DFT results

Formula	Symmetry	System	Method	Remark	Result
trigonal W3ReS7Se	P3m1	-	rev-vdW-DF2	-	DOS near E_F (about ±0.4 eV) 0.214 states/eV per atom
Ba4ZnAg2Al	Pmm2	-	r2SCAN	doubtful: the cell and its end members may not have kept one structure	alloy formation enthalpy from the Pmm2 parent compounds Ba4Zn3Al and Ba4Ag3Al 15.44 meV atom⁻¹
cubic HfZrRuCo(1 1 0) surface	F-43m	4.5-Å-thick slab	r2SCAN	-	WF 3.92 eV
rhombohedral PtBi2Se	R-3m	-	r2SCAN+SOC	-	DOS near E_F (about ±0.4 eV) 0.495 states/eV per atom
rhombohedral Ta3TiV6Cu2	R3m	-	HSE06	-	volume per atom 14.4 Å³/atom
cubic Cr3As	Pm-3n	neutral antisite chromium on the arsenic sublattice, 32-site supercell	SG4	-	DOS near E_F (about ±0.4 eV) 0.899 states/eV per atom
monoclinic SnPtS2Te2	Pm	neutral native tellurium interstitial, supercell size: 24 atoms, reference: pure elements	HSE06+D3(BJ)	doubtful: it includes the strain energy of another functional's geometry	formation energy E_f 1.71 eV
cubic PdNi7	Fm-3m	neutral antisite palladium on the nickel sublattice (next to 12 Ni), 32-atom simulation cell, Ni-rich chemical potentials	HSE06	doubtful: it includes the strain energy of another functional's geometry	formation energy E_f 1.48 eV
tetragonal NbPdZn2(1 1 0) surface	P4/mmm	6.1-Å-thick slab	PBEsol+DMFT	-	calculated E_gap 0.00 eV
Cu2HgSiS2Se2	C2	neutral Si-on-Cu antisite, 32-atom cell, from the pure elements	PBEsol	-	formation energy E_f 2.16 eV
tetragonal BaAu2InSn(1 0 0) surface	I-4m2	6.9-Å-thick slab	HSEsol	doubtful: it includes the strain energy of another functional's geometry	surface energy 0.79 J m⁻²
orthorhombic NbMo2Pt	Ama2	-	LDA	-	DOS near E_F (about ±0.2 eV) 1.201 states/eV per atom
tetragonal Rh5Pd(1 0 1) surface	P4/mmm	10.4-Å-thick slab	HSE06	-	DOS near E_F (about ±0.2 eV) 0.919 states/eV per atom
YHf2Ni9	C2/m	neutral Hf-on-Ni antisite (site 3 of 3), 36-atom cell, from the pure elements	PBEsol	-	formation energy E_f 1.01 eV
orthorhombic Zr2Ru3PdSi3(0 1 0) surface	Amm2	5.4-Å-thick slab	r2SCAN	-	WF 3.84 eV
tetragonal Rb2InBr5	P4/mmm	-	PBEsol+D3	-	E_f -1.74 eV/atom
rhombohedral In6TeO12	R-3	-	mBJ	-	photon energy at which the absorption coefficient reaches 10 μm⁻¹ 4.641 eV; spectral reflectance at 589 nm 8.742 %; refractive index at 589 nm 1.840; imaginary refractive index (589 nm) 0.000; refractive index at 193 nm 1.975; imaginary refractive index (193 nm) 0.382
trigonal Ta2VMoC2	P3m1	manganese dopant on a vanadium site, 1 in every 4 substituted	BLYP	doubtful: the average over energy may be far from the value at the Fermi level itself, and can even change the other way	DOS near E_F (about ±0.4 eV) 0.488 states/eV per atom
TlInF3	C2/m	(010) surface, 8.7 Å film	HSE06	-	EA 2.87 eV
orthorhombic ordered Mg0.25Cd0.625Hg0.125S	Fmm2	-	PET-MAD-S 1.6 (machine-learned potential)	-	bulk modulus B_0 59 GPa
Zr3Ga3Al	-	(100) film, about 10 Å thick (on the ordered crystal's own axes)	PBEsol	-	DOS near E_F (about ±0.2 eV) 0.471 states/eV per atom
Zr3S2Se4	-	neutral Zr vacancy (next to 4 S and 2 Se) in a sheet, 27-atom cell, from the pure elements	HSE06	doubtful: it includes the strain energy of another functional's geometry	formation energy E_f 7.14 eV
rhombohedral MgIn2SnO6	R3	-	HSE06	-	calculated max. energy gap near E_F 3.420 eV; calculated electronic gap between occupied and empty levels 3.420 eV
Cu5Al2Si	I4/mmm	(100) surface, 5.6 Å film	r2SCAN	-	mean distance to the closest neighbouring atom 2.444 Å; slab thickness between the outermost nuclei 4.110 Å; minimum atomic pair distance r_min 2.354 Å